Calculated properties

* AlN glass (atomic ratio Al:N = 50:50), point defect Fe_Al: hybrid DFT (HSE06) (remark: this method failed its lab check in oxides; a learned potential made the glass) standard deviation over sites of the +1/0 transition level above the valence band edge 0.37 eV
* BaRuV2O8 (C2/m): hybrid DFT (HSE06) calculated direct gap Eg^dir 1.69 eV
* I4/mcm W2B(101) on Cmc21 Si2N2O(100): r2SCAN+rVV10 dipole-induced potential shift at the interface -0.91 eV
* CaTa4O11(10-12)/hexagonal GaN(10-10): r2SCAN+rVV10 work per unit area to separate the interface into two free surfaces 1.20 J/m², dipole-induced potential shift at the interface 0.07 eV
* trigonal GaGeSb (No. 164), electrons in the conduction band: r2SCAN with spin–orbit coupling (remark: The undoped crystal's own electrons and holes change the coefficient by 10 μV/K or more up to 10²⁰ per cm³ at 300 K, up to 10²⁰ at 600 K and up to 10²⁰ at 900 K, and the second set's often at heavier doping and lower temperature too. Those values, of which some even have their sign reversed, hang on the overlap, and on giving electrons and holes the same relaxation time. r2SCAN can close a real gap) absolute Seebeck coefficient S(T = 300 K) at doping level N = 1e+19 cm⁻³ -2 μV/K
* monoclinic K3Tl3OsO8 (No. 12): r2SCAN shifted to the HSE06 gap α_dir(589 nm) 34 per μm
* SrIr2Si2 (Fddd): DFT (r2SCAN) magnitude of CQ(Ir) 160 MHz, highest Ir NQR frequency 82.4 MHz
* orthorhombic DyNi(SO4)(OH)3 (No. 62), absolute temperature 300 K: r2SCAN+U lattice thermal conductivity along [001] 1.1 W/mK
* monoclinic CoTi4S8 (No. 12), point defect V_Ti^×, 4h position, fractional coordinates 0, 0.26, 0.5, under titanium-rich conditions: DFT (r2SCAN) (remark: ends as Co on Ti's site, 4.5 Å from a vacancy of Co) E_f 4.3 eV
* monoclinic Sb2SeS2 (No. 12): HSE06 with spin–orbit coupling intrinsic Seebeck coefficient at 600 K with DOS scattering -388 μV/K
* Co6GeSi (P4/mmm): r2SCAN with spin–orbit coupling magnetocrystalline anisotropy constant -0.52 MJ/m³, magnetocrystalline anisotropy energy -0.049 meV per magnetic atom
* monoclinic K4IrO4 (No. 12), Mössbauer hyperfine parameters of 193Ir: DFT (r2SCAN) Ir Mössbauer ΔEQ 8.50 mm/s, principal component of the electric field gradient at the iridium site 55.1 ×10²¹ V/m², EFG asymmetry parameter η at the Ir site 0.01
* cubic Ca2OsH6 (No. 225), absolute temperature 300 K: DFT (r2SCAN) Γ_4ph as a percentage of Γ_total for heat-carrying phonons 16
* Pnma PbBr2(001) on C2/m As2Te3(001): r2SCAN+rVV10 with HSE06 band edges (remark: this method missed its lab check) conduction band offset of the film with respect to the substrate 0.75 eV
* orthorhombic ordered Cd0.75Zn0.25O (No. 31), point defect Mn_Zn: r2SCAN with HSE06 band edges (remark: further charges may be stable) (3+/2+) defect level above the top of the valence band 0.62 eV, (3+/2+) defect level below the bottom of the conduction band 0.68 eV, (2+/1+) defect level below the bottom of the conduction band 0.23 eV
* AlGaAs2(001) [zincblende (100)]/NdN(100): r2SCAN+rVV10 work per unit area to separate the interface into two free surfaces 1.49 J/m²
* zinc-blende InP (F-43m), interstitial Cr: DD-RSH-CAM (remark: further charges may be stable) ZPL energy for electron capture by the +2 charge state 1.11 eV, lattice relaxation energy for electron capture by the +2 charge state 0.20 eV, mean phonon energy ħω for electron capture at q = +2 32 meV, peak photon energy emitted if electron capture by the +2 charge state is radiative 0.91 eV, free-to-bound emission linewidth at 300 K (electron capture in charge state +2) 0.26 eV
* tetragonal MnInCl2F (No. 123): r2SCAN with spin–orbit coupling orbital moment μL of Mn for spins parallel to the c axis 0.004 μ_B, local orbital moment on Mn for spin quantisation along the a axis 0.003 μ_B
* monoclinic CuMnInSe3 (No. 8): r2SCAN+rVV10 per-axis rms displacement of Cu atoms from equilibrium at 0 K 0.056 Å, per-axis rms displacement of Mn atoms from equilibrium at 0 K 0.052 Å, per-axis rms displacement of In atoms from equilibrium at 0 K 0.043 Å, per-axis rms displacement of Se atoms from equilibrium at 0 K 0.045 Å
* trigonal cobalt trifluoride (No. 152): r2SCAN+U formation enthalpy -2.1 eV/atom [lab value: CoF3 (R-3c): formation enthalpy -790 kJ/mol, or -2.05 eV/atom (298 K)]
* BiPO4(0001) covered by CaF2(111): r2SCAN+rVV10 with HSE06 band edges (remark: this method missed its lab check) conduction band offset of the film with respect to the substrate 2.29 eV
* rhombohedral Ge3As2Te6 (No. 160): HSE06 with spin–orbit coupling intrinsic σ/τ along c at 300 K 8.8 ×10¹⁸ per Ω m s, intrinsic σ/τ along c at 600 K 11 ×10¹⁸ per Ω m s, intrinsic σ/τ along c at 900 K 13 ×10¹⁸ per Ω m s
* Mo2C(010)/YScO3(110): r2SCAN+rVV10 (remark: this method failed a lab check: work of separation) work per unit area to separate the interface into two free surfaces 2.13 J/m²
* monoclinic BaPtSi (No. 14): DFT (r2SCAN) principal component of the electric field gradient at the platinum site 37.6 ×10²¹ V/m², EFG asymmetry parameter η at the Pt site 0.26